[r2SCAN on r2SCAN+rVV10 geometries] bare RuAl(110), O atom (bonded to N) of intact adsorbed NO, coverage 1.00 per nm² (remark: at best metastable, as a reacted form is lower): ground-state Bader charge of O = -0.48 e, Q_Bader of O (final state, incl. core-hole charge) = -0.43 e, screening electrons gained by the adsorbate with the core hole (Bader count, which overstates charge transfer) = 1.02
[rev-vdW-DF2 on r2SCAN+rVV10 geometries] one Sn atom on a free-standing trigonal-prismatic (1H) MoS₂ monolayer missing two adjacent S atoms from its upper face (remark: the same calculation in r2SCAN+rVV10 missed its lab check): adsorption energy at the most stable site, relative to the isolated atom (positive = bound) = 3.32 eV, energy at the top of the pass-through barrier, relative to the atom far from the sheet = 1.79 eV, relative energy of the deepest site (zero: adatom on pristine sheet) = -2.11 eV, relative energy of the pass-through transition state (zero: adatom on pristine sheet) = 2.99 eV
[HSE06 on r2SCAN geometries] a-InGaZnO₄ at a low density of 4.75 g/cm³, O atom (bonded to 1 Ga and 2 Zn; 2.88 Å from the defect) at an O vacancy holding two H (charge +2; as one H on metal and a hydroxyl; the missing O was bonded to 2 In and 1 Ga; nearest metals Ga at 1.7 Å, In at 2.0 Å, In at 2.4 Å, Ga at 3.3 Å and Zn at 3.8 Å) (remark: such values missed their lab check; a learned potential made the glass): C_Q(¹⁷O) = 4.45 MHz
[DD-PBE0 on HSE06 geometries] 4H-CSi, (Oᵢ + Oᵢ) complex, 4H polytype, charge +1, spin 1/2, about Cs symmetry, nucleus: Si with 4 C at 1.81 to 1.89 Å, 1.81 Å from the atom with the most spin, mean of 2 alike (remark: this charge is never the stable one): net spin within the atom's Voronoi cell = 0.008 electrons
[r2SCAN+rVV10] monoclinic HfO₂(001) hydroxylated to 7.6 bridged OH groups/nm², C atom (in C6H17HfN2O; bonded to 2 H, N and C; one of 2 alike) of the adsorbed product of the step O-Hf(NEtMe)3* + H2O → O-Hf(NEtMe)2(OH)* + HNEtMe (earlier: Hf(NEtMe)4 binds at O-H and loses NEtMe as HNEtMe), coverage 0.95 per nm² (remark: the product may have lower forms): distance from C to its nearest bonded H neighbour = 1.09 Å, length of the longest carbon–hydrogen bond = 1.10 Å, bond distance R(C–N) = 1.45 Å, internuclear distance of the carbon-carbon bond = 1.53 Å, z − z(top heavy atom of the adsorbate-free surface) = 2.8 Å
[HISS] α-quartz O₂Si, B_Si defect, net spin 1 μB at charge 0 and 0 μB at charge -1 (remark: one vibration describes it poorly; the carrier changes its orbital on the way; from an extrapolated curve; such barriers missed their lab check, and real ones can be far lower): hole capture barrier Eb (classical, CCD, initial charge state q = -1) = 0.26 eV
[r²SCAN] calcium- and titanium-codoped wurtzite Al₀.₆₇Sc₀.₃₃N, with 4.17% and 4.17% of cation sites occupied, respectively, stress-free, one quasi-random Al28Sc16Ti2Ca2N48 cell: longitudinal acoustic velocity along c (open circuit) = 8.52 km s⁻¹
[transition-state theory on optB88-vdW//r2SCAN+rVV10] amorphous Ta2O5 with 4.7 OH per nm², bis(acetylacetonato)dioxomolybdenum adsorbed, 1.27 nm² cell, gas at 10 Pa (remark: not checked against measurements; one patch of a glass that a learned potential made; the slab has a lower form): log10 of the equilibrium site occupancy (fraction of sites) by the intact molecule at 250 °C, neglecting reactions = 0.0
[transition-state theory on RPBE with r2SCAN+rVV10's prefactor] single aluminum adatom on the bare NiSi(010) surface indexed in the Pnma setting with b as the smallest lattice parameter (remark: the same calculation in r2SCAN+rVV10 missed its lab check on barriers; probably depends on the cell's size; the thin slab distorts; the surface is metastable, as it has a lower form): adatom hop rate per path along the second-easiest diffusion direction at 25 °C = 3.5e-09 s⁻¹, adatom hop rate per path along the second-easiest diffusion direction at 100 °C = 6.9e-05 s⁻¹, adatom hop rate per path along the second-easiest diffusion direction at 250 °C = 5.5 s⁻¹, adatom hop rate per path along the second-easiest diffusion direction at 400 °C = 2900 s⁻¹
[transition-state theory on optB88-vdW//r2SCAN+rVV10] clean (0001) surface of ruthenium, reaction HfCl4 → HfCl3* + Cl* at a full inhibitor layer of methanethiol (bound by MeSH → CH3S* + ½ H2; 6.3 per nm²), 1.57 nm² cell, gas at 10 Pa (remark: not checked against measurements; an unconfirmed saddle; with estimated vibrations): Arrhenius Ea of the reaction from the adsorbed state at 250 °C = 0.64 eV, log k (base 10, k in s⁻¹) for the surface reaction from the adsorbed state at 250 °C = 7.0, log10 of the rate constant of the reverse reaction in s⁻¹ at 250 °C = 9.9, log10 of the site-normalised forward rate (s⁻¹) at 250 °C, reverse step neglected = 1.4
[rev-vdW-DF2] c-CH(O)CHCHCHCH/Cu(111): shortest adsorbate-to-substrate O–Cu bond distance = 1.99 Å, shortest adsorbate-to-substrate C–Cu bond distance = 2.17 Å, adsorbate O–C bond length = 1.41 Å, longest C-C bond length in the adsorbate = 1.53 Å
[r2SCAN+rVV10//rev-vdW-DF2] decomposition of surface-bound Rh(PF₃) to Rh* and PF₃* on Al/Rh-terminated RhAl (110) (remark: the same calculation in rev-vdW-DF2 missed its lab check): barrier height from the adsorbed reactant to the transition state = 0.97 eV
[r2SCAN with semicore states] non-crystalline In–Ga–Zn oxide with [In]:[Ga]:[Zn] = 10:1:1, O atom (bonded to 4 In at 2.18 to 2.31 Å), defect-free, quenched sample 1 (remark: such values missed their lab check; a learned potential made the glass): C_Q(¹⁷O) = 1.25 MHz
[r2SCAN+rVV10] free-standing (-101) slab of monoclinic (P21/c) Hf₀.₅Zr₀.₅O₂ with 8 cation layers, Hf and Zr in alternate planes, with 3 × (O replaced by NH) on each face per 35 Å² cell (remark: not checked against measurements): surface energy (mean of both faces, relative to the crystal and free NH3 and H2O at 0 K) = 3.10 J m⁻², relative energy (references: monoclinic P21/c bulk, free NH₃ and free H₂O, 0 K) = 848.1 meV per cation, reaction energy relative to the bare film per O replaced by NH, with NH₃ consumed and H₂O released (negative if favorable) = 1.003 eV
[r2SCAN on r2SCAN+rVV10 geometries] β-Si₃N₄(0001) termination carrying 6.0 NH₂ + 6.0 NH per nm², adsorbed product of the step N-H* + N-Hf(NH2)3* → (N)2Hf(NH2)2* + NH3 (earlier: HfCl4 binds at N-H and loses Cl as HCl, then NH3 replaces the grafted group's Cl with NH2, releasing HCl (three times)), coverage 0.67 per nm² (remark: the product may have lower forms): ΔE_vac relative to the adsorbate-free surface = 0.24 eV
[ωB97M(2)//PBE0-D3(BJ)] gas-phase reaction Rh(dmap)3 + NH3 → Rh(NH2)(dmap)2 + Hdmap, dmap: 1-dimethylamino-2-propoxo (remark: not checked against measurements; the saddle lies below the separated products; the reactants first form a complex; the barrier from the reactants' complex may be much higher): ΔH^‡ at 298 K for one step, referenced to isolated reactants = 1.3 kJ mol⁻¹
[ωB97X-D3(BJ)] product complex of the gas-phase silylation Pt(CH3)3Cp + SiH4 → Pt(SiH3)(CH3)3 + CpH, singlet: H–C distance (bond formed in the reaction) = 1.10 Å, Mayer bond order for the hydrogen–carbon bond established in the course of the reaction = 0.92
[HSE06 on r2SCAN geometries] amorphous ternary oxide containing indium and zinc in a mole ratio of 1 to 3, Zn atom (neighbours O at 1.89, 1.90 and 2.33 Å; H at 1.66 Å; nearest metal Zn at 2.60 Å; 1.66 Å from the defect) at an O vacancy holding one H (charge -1; as H on metal; the missing O was bonded to 1 In and 3 Zn; nearest metals Zn at 1.9 Å, Zn at 2.0 Å, Zn at 2.1 Å, In at 2.1 Å and Zn at 3.0 Å) (remark: such values missed their lab check; a learned potential made the glass; it may ionize in a larger cell; metals trap two of the electrons, and in HSE06 such forms are almost never as stable as charge +1): ⁶⁷Zn C_Q = 34.9 MHz, EFG asymmetry parameter η = 0.65
[transition-state theory with Eckart tunneling on PW6B95-D3(BJ)//ωB97X-D3(BJ)] bimolecular gas-phase exchange Rh(CH₂CHCH₂)₃ + AlI₃ → Rh(CH₂CHCH₂)₂I + Al(CH₂CHCH₂)I₂ (remark: not checked against measurements; overstated, as the saddle lies below the reactants): base-10 logarithm of the limiting high-pressure rate constant k∞ in cm³ molecule⁻¹ s⁻¹ at 100 °C = -13.0, base-10 logarithm of the limiting high-pressure rate constant k∞ in cm³ molecule⁻¹ s⁻¹ at 200 °C = -12.0, base-10 logarithm of the limiting high-pressure rate constant k∞ in cm³ molecule⁻¹ s⁻¹ at 300 °C = -12.2, base-10 logarithm of the limiting high-pressure rate constant k∞ in cm³ molecule⁻¹ s⁻¹ at 400 °C = -12.8
[B3LYP-D4/C-PCM] third transition state in the aqueous cleavage of the Si-H bond of SiH2(GeH3)-H (a cluster model of SiGe) by OH⁻, 3 further explicit waters, etchant at 1 mol/L, associative path; at this point: H transfer: internuclear distance of the scissile Si–H bond to the leaving group = 3.392 Å, magnitude of the imaginary vibrational frequency = 1137 cm⁻¹
[LDA on r2SCAN+rVV10 geometries] slab of Pca2_1 ZrO₂(111) in contact on both sides with the (111) surface of short-circuited molybdenum electrodes, 6 cation planes thick, bcc Mo strained to fit the film, abrupt single-domain model, polarization counted from cubic fluorite (remark: not checked against measurements; the electrode is strained by up to 6.8%): out-of-plane electric field Ez inside the film (negative if antiparallel to P) = 1.8 MV/cm
[rev-vdW-DF2] clean, 2×1-reconstructed (001) face of silicon, band of the rock of SiH3 bonded to Si (2 modes per cell) at the reacting site after the step SiH4(g) → SiH3* + H* (at the two atoms of one dimer (bare Si and bare Si)), 2.4 nm² cell (remark: not checked against measurements; the product may have lower forms): IR intensity per cell from the dynamic dipole normal to the surface = 1.1 km/mol
[r2SCAN-D4/SMD//B3LYP-D4] Si-N bond breaking by OH⁻(aq) in SiCN modeled as a Si(OH)₃-NHCH₃ cluster, 3 further explicit waters, etchant at 1 mol/L, associative path (remark: this method missed its lab check): free energy of the pre-reaction complex with respect to the isolated reactants at 25 °C = -12.4 kJ mol⁻¹, relative Gibbs energy of TS1 (Si-O bond forming and H transfer, 25 °C, separated reactants taken as zero) = 39.5 kJ mol⁻¹, free-energy difference at 25 °C (first intermediate, an adduct, minus separated reactants) = 22.2 kJ mol⁻¹, ΔG(separated reactants → TS2) at 25 °C (H transfer) = 19.8 kJ mol⁻¹, G_rel of intermediate 2 (adduct, 25 °C, reference: reactants at infinite separation) = -4.2 kJ mol⁻¹, Gibbs free energy change for forming the third intermediate (adduct) from the isolated reactants at 25 °C = -19.4 kJ mol⁻¹
[optB88-vdW//rev-vdW-DF2] the reaction MoCl5* + SiH3* → MoCl4* + SiH3Cl* on Si-terminated hexagonal MoSi2(10-11) (remark: this method puts whole depositions too far uphill; the surface itself rearranges): surface reaction energy ΔE, each adsorbate in its own cell = 0.30 eV